silicon-I, Si interstitial, charge -1, C2v symmetry, atom: the defect's Si, with 5 Si as neighbours; DFT (r2SCAN); largest principal self-force constant with all other atoms frozen: 14.9 eV/Å²; self-force constant along the middle principal axis with the rest of the lattice frozen: 6.20 eV/Å²; self-force constant along the softest principal axis with the rest of the lattice frozen: 4.87 eV/Å²
3C-silicon carbide (space group No. 216), P-for-Si substitution adjacent to a missing C atom, 3C polytype, charge +2, C3v symmetry, atom: the defect's P, with 3 C as neighbours; DFT (r2SCAN); largest principal self-force constant with all other atoms frozen: 24.1 eV/Å²; self-force constant along the middle principal axis with the rest of the lattice frozen: 24.0 eV/Å²; self-force constant along the softest principal axis with the rest of the lattice frozen: 13.0 eV/Å²